{"compound": "Ta₃Ti₂W₃", "space_group": "Immm", "method": "r2SCAN+SOC", "density of states within about 0.2 eV of the Fermi level [states/eV per atom]": 0.985}
{"compound": "NaZnSb", "space_group": "P4/nmm", "system": "+3% biaxial strain in the (001) plane, other dimensions held", "method": "rSCAN", "density of states within about 0.2 eV of the Fermi level [states/eV per atom]": 0.116}
{"compound": "Ag6AlIn3", "space_group": "Cm", "method": "PBEsol", "remark": "doubtful", "density of states within about 0.2 eV of the Fermi level [states/eV per atom]": 0.307}
{"compound": "Cu3AsS4", "space_group": "P-43m", "system": "-0.8% biaxial strain in the (001) plane", "method": "PBEsol", "density of states within about 0.2 eV of the Fermi level [states/eV per atom]": 0.302, "energy relative to the unstrained cell [meV/atom]": 0.617, "mean in-plane stress, positive in tension [GPa]": -0.668}
{"compound": "NbRuIrCu", "space_group": "Pmmm", "system": "+1.2% biaxial strain parallel to (001)", "method": "vdW-DF", "density of states within about 0.2 eV of the Fermi level [states/eV per atom]": 0.989, "mean Fermi velocity [10⁵ m/s]": 2.773, "energy relative to the unstrained cell [meV/atom]": 3.847, "mean in-plane stress, positive in tension [GPa]": 3.501}
{"compound": "RuS₂", "space_group": "P4₂/mnm", "method": "HSE06", "density of states within about 0.2 eV of the Fermi level [states/eV per atom]": 0.240}
{"compound": "WSbBi", "space_group": "I4/mmm", "system": "ε_[001] = +1.6%, uniaxial", "method": "SG4", "density of states within about 0.2 eV of the Fermi level [states/eV per atom]": 0.447}
{"compound": "UGeSe", "space_group": "I4/mmm", "system": "ε_[001] = +0.5%, uniaxial", "method": "PBEsol+SOC", "remark": "doubtful", "density of states within about 0.2 eV of the Fermi level [states/eV per atom]": 1.448, "largest spin moment on one atom [μB]": 1.269, "largest orbital moment on one atom, in size [μB]": 1.779, "lab value": "unstrained UGeSe (UGeTe type, I4/mmm): ordered moment 0.3 μB (for U)"}
{"compound": "Ta₄Ag", "space_group": "I4/m", "method": "r2SCAN+SOC", "density of states within about 0.2 eV of the Fermi level [states/eV per atom]": 0.803}
{"compound": "In₃Sn", "space_group": "P6₃/mmc", "method": "r²SCAN", "remark": "doubtful", "density of states within about 0.2 eV of the Fermi level [states/eV per atom]": 0.463}
{"compound": "Cu7Cd", "space_group": "Fm-3m", "method": "r²SCAN", "density of states within about 0.2 eV of the Fermi level [states/eV per atom]": 0.299}
{"compound": "TiMoCo", "space_group": "P3m1", "method": "mBEEF", "density of states within about 0.2 eV of the Fermi level [states/eV per atom]": 1.181, "mean Fermi velocity [10⁵ m/s]": 2.467, "spin polarisation near the Fermi level [%]": 3.59, "largest spin moment on one atom [μB]": 1.602}
{"compound": "CaRhAs", "space_group": "P4₂/mmc", "method": "r2SCAN-L", "density of states within about 0.2 eV of the Fermi level [states/eV per atom]": 0.698}
{"compound": "Y₂PdMn₃In₄", "space_group": "P4̄m2", "method": "HSE12", "density of states within about 0.2 eV of the Fermi level [states/eV per atom]": 0.366, "spin polarisation near the Fermi level [%]": -2.40, "largest spin moment on one atom [μB]": 4.609}
{"compound": "VFeCoNi", "space_group": "Pmmm", "method": "PBEsol", "remark": "doubtful", "density of states within about 0.2 eV of the Fermi level [states/eV per atom]": 0.569, "mean Fermi velocity [10⁵ m/s]": 3.020, "spin polarisation near the Fermi level [%]": -52.43, "largest spin moment on one atom [μB]": 1.729, "magnetocrystalline anisotropy (positive for an easy axis) [meV/atom]": -0.011, "magnetocrystalline anisotropy per volume (positive for an easy axis) [MJ/m³]": -0.159}
{"compound": "ScHfAl₄", "space_group": "F4̄3m", "method": "PBEsol", "density of states within about 0.2 eV of the Fermi level [states/eV per atom]": 0.347, "shear modulus (Hill average) [GPa]": 90.50, "Young's modulus (Hill average) [GPa]": 212.8, "elastic constant C11 [GPa]": 241.2, "elastic constant C12 [GPa]": 43.20, "elastic constant C44 [GPa]": 85.24}
{"compound": "BaWAs3", "space_group": "C2/m", "method": "rMGGAC", "density of states within about 0.2 eV of the Fermi level [states/eV per atom]": 0.329}
{"compound": "ZrHfSiGe", "space_group": "Pmmm", "method": "PBEsol", "density of states within about 0.2 eV of the Fermi level [states/eV per atom]": 0.435, "mean Fermi velocity [10⁵ m/s]": 4.184}
{"compound": "Zr₂InTe₄", "space_group": "P2/m", "method": "r²SCAN", "density of states within about 0.2 eV of the Fermi level [states/eV per atom]": 0.424, "shear modulus (Hill average) [GPa]": 16.92, "Young's modulus (Hill average) [GPa]": 41.75, "Poisson's ratio (Hill average)": 0.234, "longitudinal speed of sound in a polycrystal [km/s]": 2.943, "transverse speed of sound in a polycrystal [km/s]": 1.735}
{"compound": "Na2RuBr6", "space_group": "R-3", "system": "on the lattice of Ag2RuBr6", "method": "PBEsol+SOC", "density of states within about 0.2 eV of the Fermi level [states/eV per atom]": 0.536, "largest spin moment on one atom [μB]": 1.304, "largest orbital moment on one atom, in size [μB]": 0.236}
{"compound": "La₄Al₂O", "space_group": "I4/mmm", "system": "under +3.6% shear between [110] and [001]", "method": "HSE06", "density of states within about 0.2 eV of the Fermi level [states/eV per atom]": 0.518, "energy relative to the unstrained cell [meV/atom]": 2.064, "shear stress [GPa]": 0.605}
{"compound": "Ni₅Co₂Sn", "space_group": "I4/mmm", "method": "PBEsol", "density of states within about 0.2 eV of the Fermi level [states/eV per atom]": 1.016, "spin polarisation near the Fermi level [%]": -50.95, "shear modulus (Hill average) [GPa]": 87.46, "Young's modulus (Hill average) [GPa]": 229.6, "elastic constant C11 [GPa]": 283.9, "elastic constant C12 [GPa]": 160.3}
{"compound": "AuGe₄", "space_group": "Ccce", "method": "rSCAN", "remark": "doubtful: the k-mesh, or the interpolation on it, may be too coarse", "density of states within about 0.2 eV of the Fermi level [states/eV per atom]": 0.401}
{"compound": "Ba₂ZnAl", "space_group": "Imm2", "method": "HSE06", "remark": "doubtful: the k-mesh, or the interpolation on it, may be too coarse", "density of states within about 0.2 eV of the Fermi level [states/eV per atom]": 0.492, "mean Fermi velocity [10⁵ m/s]": 4.448}